Relaxed structures from a DFT study of randomly placed Ag atoms on Al sites in Al3Sc (Pm-3m); 2.9 per 100 lattice sites, or 4% of the Al sites

They can include metastable forms, forms that only their symmetry keeps from distorting, and reference structures, such as a clean host or a free molecule. Many lattices were held, and may come from another functional. Learned potentials proposed many of the starting structures, and made any amorphous part.

A periodic cell (6 Ag, 150 Al and 52 Sc atoms), relaxed in PBEsol with the lattice free:
208
Lattice="0.0018 8.1625 -12.2048 -0.0005 12.2397 8.1339 16.3298 0.0007 -0.0019" pbc="T T T"
Al 2.04 8.166 -10.174
Al 6.127 8.163 -10.172
Al 10.211 8.16 -10.174
Al 14.288 8.167 -10.175
Al 0.001 10.196 -10.172
Al 4.082 10.198 -10.171
Al 8.167 10.198 -10.171
Al 12.252 10.197 -10.173
Al 2.045 6.126 -8.143
Al 6.123 6.127 -8.138
Al 10.209 6.125 -8.139
Al 14.285 6.13 -8.134
Sc 4.086 8.162 -8.139
Sc 8.171 8.163 -8.137
Sc 12.245 8.162 -8.138
Sc 16.329 8.159 -8.14
Al 2.041 10.199 -8.134
Al 6.126 10.199 -8.135
Al 10.209 10.2 -8.133
Al 14.29 10.2 -8.139
Sc 0.004 12.241 -8.126
Sc 4.086 12.234 -8.128
Sc 8.166 12.234 -8.132
Sc 12.248 12.238 -8.135
Al 2.058 14.269 -8.14
Al 6.123 14.278 -8.13
Al 10.197 14.269 -8.136
Al 14.283 16.341 -6.15
Al 2.049 4.096 -6.1
Al 6.12 4.091 -6.107
Al 10.204 4.093 -6.104
Al 14.287 4.099 -6.098
Al 0 6.14 -6.085
Al 4.083 6.127 -6.104
Al 8.165 6.128 -6.103
Al 12.247 6.128 -6.099
Al 2.042 8.163 -6.097
Al 6.128 8.161 -6.1
Al 10.21 8.167 -6.098
Al 14.284 8.162 -6.096
Al 4.083 10.195 -6.1
Al 8.174 10.199 -6.097
Al 12.245 10.201 -6.095
Al 16.327 10.189 -6.109
Al 2.046 12.25 -6.069
Al 6.13 12.24 -6.1
Al 10.211 12.239 -6.094
Al 14.286 12.24 -6.1
Al 0.017 14.278 -6.061
Al 4.072 14.28 -6.074
Al 8.166 14.279 -6.103
Al 12.253 14.278 -6.097
Al 2.05 16.311 -6.082
Al 6.129 16.324 -6.114
Al 10.207 16.321 -6.105
Sc 0.003 4.081 -4.069
Sc 4.087 4.086 -4.068
Sc 8.161 4.083 -4.073
Sc 12.245 4.08 -4.07
Al 2.043 6.13 -4.06
Al 6.125 6.125 -4.072
Al 10.206 6.126 -4.064
Al 14.287 6.128 -4.062
Sc 0.002 8.171 -4.054
Sc 4.082 8.168 -4.061
Sc 8.172 8.163 -4.063
Sc 12.243 8.165 -4.054
Al 2.04 10.207 -4.059
Al 6.138 10.189 -4.056
Al 10.214 10.204 -4.058
Al 14.275 10.19 -4.055
Sc 4.125 12.194 -4.063
Sc 8.167 12.24 -4.064
Sc 12.254 12.242 -4.055
Sc 16.295 12.167 -4.091
Ag 2.05 14.282 -4.1
Al 6.117 14.284 -4.075
Al 10.211 14.282 -4.066
Al 14.33 14.284 -4.055
Sc 8.164 16.326 -4.077
Sc 12.258 16.325 -4.078
Sc 4.128 16.372 -4.075
Sc 16.289 16.405 -4.125
Al 2.04 18.359 -4.078
Al 6.139 18.377 -4.076
Al 10.213 18.363 -4.079
Al 14.274 18.379 -4.077
Al 4.062 14.292 -2.079
Al 2.005 16.274 -2.081
Al 0 2.039 -2.036
Al 4.085 2.037 -2.037
Al 8.161 2.038 -2.041
Al 12.249 2.038 -2.039
Al 2.044 4.077 -2.036
Al 6.125 4.071 -2.038
Al 10.202 4.075 -2.038
Al 14.29 4.07 -2.038
Al 0.003 6.112 -2.038
Al 4.081 6.114 -2.039
Al 8.165 6.113 -2.038
Al 12.244 6.111 -2.039
Al 2.044 8.173 -2.001
Al 6.125 8.16 -2.038
Al 10.204 8.179 -1.999
Al 14.288 8.171 -2.003
Al 0.006 10.205 -1.965
Al 4.057 10.202 -1.997
Al 8.185 10.201 -1.999
Al 12.248 10.204 -1.964
Al 6.125 12.244 -2.038
Al 10.208 12.23 -2.004
Al 14.313 12.243 -2.005
Al 2.013 12.281 -2.044
Al 8.168 14.292 -2.044
Al 12.242 14.295 -2.044
Ag 16.305 14.302 -2.05
Al 6.126 16.333 -2.04
Al 10.21 16.33 -2.044
Al 14.316 16.321 -2.038
Al 0 18.358 -2.04
Al 4.077 18.365 -2.039
Al 8.172 18.367 -2.041
Al 12.249 18.364 -2.041
Sc 8.167 0 -0.002
Al 2.04 2.035 0
Al 6.124 2.035 -0.003
Al 10.207 2.036 -0.002
Al 14.29 2.034 -0.007
Sc 0.004 4.076 -0.001
Sc 4.086 4.072 -0.003
Sc 8.162 4.073 -0.002
Sc 12.244 4.076 -0.001
Al 2.054 6.111 0.001
Al 6.124 6.091 0.002
Al 10.192 6.11 0
Al 14.29 6.101 0.005
Sc 4.132 8.11 0.001
Sc 8.119 8.112 0.001
Sc 12.248 8.069 0.008
Sc 16.328 8.075 0.007
Ag 2.041 10.196 -0.002
Al 6.12 10.202 0
Ag 10.214 10.203 -0.001
Ag 14.282 10.194 -0.013
Sc 0.002 12.282 0.043
Sc 4.118 12.295 -0.014
Sc 8.118 12.288 -0.003
Sc 12.257 12.331 0.001
Al 2.024 14.295 -0.023
Al 6.116 14.312 -0.011
Al 10.196 14.293 -0.008
Al 14.317 14.303 -0.015
Sc 4.076 16.326 -0.016
Sc 8.165 16.332 -0.005
Sc 12.247 16.325 -0.005
Sc 0.005 16.372 0.041
Al 2.044 4.067 2.037
Al 6.122 4.071 2.038
Al 10.203 4.068 2.036
Al 14.292 4.064 2.035
Al 0.005 6.101 2.041
Al 4.086 6.106 2.041
Al 8.159 6.106 2.039
Al 12.244 6.1 2.039
Al 2.049 8.171 2.004
Al 6.122 8.158 2.041
Al 10.198 8.176 2
Al 14.29 8.194 2.041
Al 4.065 10.2 1.995
Al 8.177 10.2 1.996
Al 12.263 10.198 1.995
Al 16.314 10.185 2.013
Al 2.056 12.227 2.001
Al 6.118 12.243 2.031
Al 10.199 12.225 1.993
Al 14.286 12.202 2.037
Al 0.006 14.3 2.027
Al 4.082 14.294 2.027
Al 8.157 14.292 2.03
Al 12.245 14.298 2.032
Sc 0.045 12.283 4.045
Sc 12.2 12.28 4.048
Al 14.292 6.127 4.07
Sc 0.049 8.113 4.065
Sc 12.201 8.119 4.053
Sc 4.077 8.158 4.065
Sc 8.17 8.16 4.061
Al 2.033 10.198 4.062
Al 6.124 10.201 4.051
Al 10.216 10.2 4.057
Ag 14.284 10.201 4.069
Sc 4.082 12.24 4.057
Sc 8.169 12.24 4.053
Al 2.056 14.291 4.063
Al 6.122 14.281 4.062
Al 10.192 14.29 4.057
Al 14.288 14.271 4.063
Al 16.313 10.216 6.042
Al 4.085 10.205 6.088
Al 8.169 10.202 6.09
Al 12.254 10.201 6.058
Al 2.044 12.243 6.094
Al 6.126 12.242 6.09
Al 10.203 12.237 6.092
Al 14.286 12.229 6.054
Sc 4.085 12.238 8.13
Sc 12.247 12.239 8.124
Sc 16.327 12.233 8.123

A periodic cell (6 Ag, 150 Al and 52 Sc atoms), relaxed in PBEsol with the lattice free:
208
Lattice="-12.2341 -8.1359 -4.0868 -8.1556 4.0773 12.2403 -4.085 12.2055 -8.1562" pbc="T T T"
Al -14.266 4.071 -10.207
Al -12.223 6.146 -10.185
Sc -16.267 4.065 -8.206
Sc -12.243 4.07 -8.162
Al -14.281 6.107 -8.151
Al -10.202 6.132 -8.168
Al -6.117 10.176 -8.164
Al -14.278 -2.003 -8.143
Al -14.271 2.006 -8.145
Sc -12.29 8.147 -8.107
Sc -8.117 8.137 -8.116
Al -12.26 -2.004 -6.123
Ag -14.278 0.008 -6.121
Al -10.218 0.004 -6.109
Al -16.317 2.04 -6.124
Al -12.255 2.01 -6.122
Al -8.158 2.036 -6.118
Ag -18.347 4.078 -6.132
Al -14.288 4.074 -6.119
Al -10.204 4.071 -6.124
Al -20.378 6.081 -6.116
Al -16.338 6.076 -6.118
Al -12.242 6.1 -6.116
Al -8.165 6.098 -6.12
Al -14.299 8.137 -6.105
Al -10.203 8.139 -6.128
Al -6.118 8.142 -6.118
Al -8.164 10.173 -6.121
Al -4.074 10.173 -6.125
Al -6.121 12.211 -6.111
Sc -12.24 -4.063 -4.086
Al -14.279 -2.003 -4.098
Al -10.199 -2.034 -4.08
Sc -8.157 -0.005 -4.08
Al -14.278 2.01 -4.105
Al -10.193 2.04 -4.083
Al -6.115 2.033 -4.081
Al -18.358 2.069 -4.104
Sc -12.245 4.067 -4.08
Sc -8.155 4.07 -4.084
Sc -4.075 4.072 -4.074
Al -18.384 6.085 -4.088
Al -14.28 6.111 -4.079
Al -10.2 6.107 -4.082
Al -6.119 6.101 -4.076
Sc -16.328 8.141 -4.083
Sc -12.242 8.145 -4.088
Sc -8.153 8.14 -4.084
Sc -4.127 8.143 -4.117
Al -10.199 10.165 -4.08
Al -6.121 10.207 -4.063
Sc -8.208 12.211 -4.123
Sc -16.367 0.008 -4.045
Sc -12.194 0.002 -4.033
Sc -16.277 4.071 -4.036
Al -14.289 0.007 -2.062
Al -6.104 0.003 -2.055
Al -18.397 4.095 -2.063
Al -10.185 4.073 -2.052
Al -8.146 10.189 -2.051
Al -12.239 -6.097 -2.048
Al -14.275 -4.068 -2.045
Al -10.191 -4.06 -2.036
Ag -6.114 -4.063 -2.04
Al -8.14 -2.068 -2.045
Al -16.321 -2.035 -2.043
Al -12.242 -2.039 -2.039
Al -10.183 -0.002 -2.021
Al -16.324 2.04 -2.044
Al -12.234 2.042 -2.044
Al -8.149 2.037 -2.046
Al -4.076 2.032 -2.042
Al -14.268 4.077 -2.024
Al -6.116 4.073 -2.039
Al -2.043 4.065 -2.037
Ag -20.398 6.118 -2.037
Al -16.316 6.118 -2.044
Al -12.236 6.111 -2.046
Al -8.157 6.106 -2.041
Al -4.069 6.133 -2.038
Al -18.387 8.13 -2.043
Al -14.282 8.141 -2.04
Al -10.197 8.138 -2.043
Al -6.112 8.135 -2.04
Al -16.322 10.167 -2.041
Al -12.243 10.165 -2.037
Al -10.183 12.206 -2.031
Sc -8.107 -0.005 -0.051
Sc -16.366 4.081 -0.054
Al -14.269 -6.126 0.004
Sc -16.31 -4.071 -0.003
Sc -12.235 -4.064 0.002
Al -6.114 -2.066 -0.021
Al -14.277 -2.03 -0.005
Al -10.203 -1.998 0.021
Sc -16.307 0.013 -0.007
Sc -12.285 0.013 -0.047
Sc -4.084 -0.005 -0.003
Al -18.355 2.035 0
Al -10.19 2.005 0.018
Al -6.114 2.041 -0.006
Al -2.04 2.033 -0.002
Al -14.277 2.077 0.02
Sc -20.392 4.029 0.042
Sc -12.184 4.07 -0.042
Sc -8.165 4.067 0.003
Sc -4.076 4.076 -0.004
Al -22.4 6.113 -0.019
Al -18.388 6.119 -0.017
Al -14.278 6.082 0.016
Al -10.191 6.112 -0.001
Al -6.127 6.102 0.002
Sc -24.467 8.144 -0.004
Sc -16.323 8.143 0.002
Sc -12.242 8.134 0.004
Sc -8.154 8.147 -0.002
Sc -20.391 8.202 0.047
Al -18.352 10.213 0.02
Al -14.276 10.171 0.003
Al -10.209 10.165 0.006
Sc -12.234 12.211 0.001
Sc -8.207 12.166 0.002
Al -10.173 14.247 0.019
Al -14.268 -4.055 2.03
Al -16.313 -2.015 2.021
Al -12.228 -1.997 2.038
Al -8.179 -2.001 2.039
Al -18.349 0.009 2.035
Al -14.266 0.011 2.035
Ag -10.201 0.013 2.04
Al -6.136 0.001 2.024
Al -20.397 2.028 2.045
Al -12.238 2.041 2.038
Al -8.174 2.007 2.035
Al -4.076 2.04 2.032
Al -16.297 2.07 2.035
Al -22.434 4.076 2.049
Al -18.331 4.078 2.029
Ag -14.275 4.08 2.038
Al -10.205 4.076 2.039
Al -6.122 4.071 2.038
Al -20.391 6.117 2.023
Al -16.303 6.086 2.035
Al -12.254 6.078 2.039
Al -8.162 6.107 2.04
Al -18.349 8.145 2.044
Al -10.204 8.137 2.041
Al -14.28 8.151 2.038
Al -16.329 10.206 2.039
Al -12.242 10.176 2.042
Al -8.172 10.181 2.046
Al -14.282 12.214 2.04
Al -12.242 14.245 2.044
Al -6.134 8.14 2.051
Al -10.185 12.226 2.054
Sc -16.311 -4.022 4.025
Sc -20.346 4.078 4.03
Al -18.354 -2.021 4.069
Al -14.275 -2.025 4.072
Al -10.201 -2.003 4.065
Sc -20.4 0.011 4.079
Sc -16.306 0.011 4.076
Sc -12.283 0.015 4.122
Sc -8.107 0.001 4.122
Al -18.354 2.035 4.077
Al -10.19 2.009 4.06
Al -6.117 2.046 4.075
Al -14.278 2.076 4.061
Sc -16.363 4.078 4.124
Sc -12.186 4.071 4.121
Sc -8.163 4.069 4.074
Al -18.354 6.123 4.082
Al -14.278 6.08 4.064
Al -10.194 6.11 4.082
Al -6.121 6.109 4.08
Sc -16.313 8.146 4.075
Sc -12.243 8.134 4.079
Sc -8.164 8.146 4.083
Al -14.273 10.175 4.078
Al -10.208 10.173 4.083
Sc -12.235 12.217 4.083
Al -18.319 -4.078 6.114
Al -20.395 -2.029 6.114
Al -16.317 -2.038 6.108
Al -18.368 0.013 6.105
Al -14.285 0.012 6.134
Al -10.182 0.002 6.099
Al -16.317 2.042 6.12
Al -12.236 2.043 6.12
Al -8.147 2.042 6.122
Al -14.277 4.076 6.112
Al -10.181 4.072 6.13
Al -6.117 4.076 6.114
Al -12.237 6.11 6.125
Al -8.155 6.108 6.121
Al -14.274 8.138 6.118
Al -10.201 8.144 6.126
Al -12.237 10.174 6.121
Sc -16.36 0.005 8.113
Sc -12.186 0.006 8.111
Al -18.36 -2.022 8.154
Al -14.275 2.012 8.175
Al -10.185 2.043 8.166
Sc -12.236 4.068 8.157
Sc -8.146 4.072 8.164
Al -10.196 6.107 8.167
Al -12.243 2.012 10.196
Al -10.194 4.07 10.201

A periodic cell (6 Ag, 150 Al and 52 Sc atoms), relaxed in PBEsol with the lattice free:
208
Lattice="-4.0678 12.2397 -0.0005 -0.0004 0.0005 -16.3015 -16.2873 -4.0852 -0.0002" pbc="T T T"
Sc -16.274 -0.05 -16.255
Sc -12.21 0.053 -16.254
Sc -16.284 4.12 -16.25
Sc -12.208 4.061 -16.297
Al -14.236 6.108 -16.298
Sc -16.283 8.105 -16.258
Al -16.283 -2.059 -14.262
Al -12.212 -2.044 -14.274
Al -10.145 0.014 -14.261
Al -6.142 0.013 -14.264
Al -2.043 -0.002 -14.271
Ag -8.136 2.035 -14.271
Al -4.083 2.036 -14.273
Al -18.331 4.069 -14.265
Al -10.144 4.064 -14.265
Al -6.133 4.064 -14.265
Al -2.046 4.078 -14.272
Al -12.209 6.118 -14.268
Al -8.137 6.127 -14.258
Al -4.071 6.115 -14.271
Al -18.321 8.162 -14.259
Al -14.242 8.151 -14.256
Al -10.177 8.164 -14.264
Al -6.102 8.171 -14.268
Al -12.215 10.191 -14.255
Al -8.145 10.201 -14.269
Al -4.077 10.205 -14.269
Al -14.242 0.016 -14.228
Al -16.273 2.033 -14.247
Al -12.229 2.046 -14.226
Al -14.241 4.059 -14.228
Al -16.285 6.12 -14.242
Al -10.171 -2.061 -12.221
Al -14.246 -2.031 -12.219
Sc -8.149 -0.052 -12.175
Sc -16.334 -0.05 -12.233
Sc -12.159 -0.048 -12.224
Sc -4.082 0.001 -12.232
Sc -0.005 0.006 -12.226
Al -18.317 2.031 -12.229
Ag -14.247 2.039 -12.223
Al -10.153 2.037 -12.237
Al -6.14 2.038 -12.244
Al -2.053 2.028 -12.23
Sc -16.335 4.116 -12.231
Sc -12.158 4.12 -12.226
Sc -8.14 4.128 -12.185
Sc -4.075 4.075 -12.233
Al -18.335 6.13 -12.223
Al -14.246 6.107 -12.217
Al -10.166 6.137 -12.225
Al -6.096 6.126 -12.228
Sc -16.283 8.159 -12.22
Sc -12.212 8.157 -12.214
Sc -8.134 8.162 -12.226
Sc -4.069 8.16 -12.228
Al -10.175 10.194 -12.222
Al -6.108 10.204 -12.23
Al -16.29 -2.045 -10.187
Al -12.204 -2.046 -10.156
Al -14.252 0.016 -10.226
Al -6.101 -0.001 -10.188
Al -2.042 0.002 -10.188
Al -16.276 2.034 -10.223
Al -12.226 2.039 -10.225
Al -8.141 2.041 -10.202
Al -4.076 2.038 -10.192
Al -18.328 4.07 -10.189
Al -14.251 4.06 -10.225
Al -10.171 4.073 -10.183
Al -6.099 4.082 -10.188
Al -2.039 4.078 -10.189
Al -16.288 6.114 -10.192
Al -12.214 6.115 -10.189
Al -8.13 6.13 -10.176
Al -4.07 6.117 -10.191
Al -18.325 8.16 -10.192
Al -14.25 8.165 -10.155
Al -10.169 8.164 -10.186
Al -6.102 8.163 -10.187
Al -8.139 10.201 -10.189
Al -4.079 10.201 -10.191
Al -10.179 -0.016 -10.148
Al -12.228 10.185 -10.143
Al -14.244 -2.039 -8.156
Ag -10.184 -2.047 -8.151
Sc -16.282 -0.001 -8.155
Sc -12.264 0.045 -8.155
Sc -0.002 0.001 -8.152
Al -18.319 2.033 -8.154
Al -10.181 2.03 -8.154
Al -14.261 2.05 -8.153
Sc -16.287 4.073 -8.159
Sc -12.216 4.075 -8.162
Al -18.336 6.104 -8.157
Al -14.25 6.119 -8.162
Sc -16.332 8.111 -8.152
Sc -4.071 8.158 -8.152
Sc -8.097 0.046 -8.148
Sc -4.074 -0.002 -8.147
Al -2.036 2.04 -8.148
Al -6.091 2.05 -8.148
Sc -8.135 4.073 -8.148
Sc -4.067 4.081 -8.149
Al -10.163 6.106 -8.147
Al -6.099 6.122 -8.148
Sc -12.168 8.108 -8.15
Sc -8.137 8.164 -8.146
Al -10.183 10.197 -8.146
Al -6.105 10.202 -8.148
Al -10.184 -0.018 -6.151
Al -14.249 8.168 -6.151
Al -12.238 10.186 -6.155
Al -16.286 -2.052 -6.121
Al -12.204 -2.043 -6.135
Al -14.252 -0.001 -6.115
Al -6.103 0 -6.109
Al -2.035 0.002 -6.109
Al -16.289 2.035 -6.104
Al -8.144 2.041 -6.098
Al -4.071 2.041 -6.106
Al -12.215 2.051 -6.119
Al -18.325 4.066 -6.117
Al -14.247 4.073 -6.118
Al -10.181 4.077 -6.116
Al -6.097 4.082 -6.111
Al -2.034 4.08 -6.111
Al -16.287 6.107 -6.136
Al -12.214 6.107 -6.111
Al -8.138 6.128 -6.124
Al -4.062 6.117 -6.108
Al -18.327 8.158 -6.116
Al -10.175 8.158 -6.11
Al -6.099 8.163 -6.111
Al -8.136 10.2 -6.11
Al -4.076 10.2 -6.11
Sc -16.279 -4.076 -4.069
Al -14.211 -2.044 -4.057
Al -10.219 -2.048 -4.059
Sc -16.278 -0.052 -4.113
Sc -8.156 -0.055 -4.123
Sc -12.212 0.045 -4.12
Sc -4.076 0.003 -4.072
Al -18.289 2.031 -4.055
Al -14.279 2.04 -4.052
Al -10.146 2.039 -4.056
Al -6.138 2.039 -4.055
Al -2.037 2.039 -4.068
Sc -16.288 4.121 -4.117
Sc -12.213 4.066 -4.069
Sc -8.14 4.127 -4.118
Sc -4.068 4.079 -4.068
Al -18.327 6.115 -4.073
Al -14.241 6.112 -4.076
Al -10.187 6.121 -4.076
Al -6.094 6.125 -4.075
Sc -16.282 8.106 -4.128
Sc -12.226 8.162 -4.086
Sc -8.138 8.157 -4.078
Sc -4.06 8.156 -4.071
Al -10.178 10.193 -4.081
Al -6.101 10.204 -4.071
Al -8.145 6.123 -2.051
Al -12.217 10.191 -2.056
Al -16.284 -2.034 -2.036
Ag -12.216 -2.043 -2.041
Al -14.24 0.001 -2.033
Al -10.186 -0.002 -2.042
Al -6.141 0.011 -2.044
Al -2.037 0.003 -2.036
Ag -16.283 2.032 -2.033
Al -12.211 2.026 -2.033
Ag -8.142 2.033 -2.035
Al -4.073 2.04 -2.036
Al -18.289 4.055 -2.035
Al -14.274 4.056 -2.032
Al -10.154 4.061 -2.039
Al -6.131 4.066 -2.041
Al -2.004 4.091 -2.033
Al -16.283 6.112 -2.037
Al -12.219 6.111 -2.039
Al -4.069 6.115 -2.037
Al -18.284 8.173 -2.038
Al -14.28 8.162 -2.043
Al -10.184 8.158 -2.046
Al -6.099 8.17 -2.041
Al -8.144 10.201 -2.041
Al -4.063 10.203 -2.038
Sc -16.279 -4.076 -0.007
Al -10.218 -2.051 -0.02
Al -14.209 -2.042 -0.016
Sc -8.15 -0.095 -0.007
Sc -4.089 0.003 -0.004
Al -18.291 2.029 -0.014
Al -14.275 2.04 -0.015
Al -10.116 2.04 -0.001
Al -6.17 2.037 -0.005
Al -2.041 2.037 -0.004
Sc -4.08 4.074 -0.006
Sc -8.141 4.17 -0.003
Al -18.326 6.117 -0.001
Al -10.188 6.126 -0.004
Al -6.095 6.129 -0.002
Sc -12.22 8.164 -0.006
Sc -8.14 8.156 -0.006
Sc -4.062 8.159 -0.005
Al -10.172 10.189 -0.004
Al -6.105 10.206 -0.004
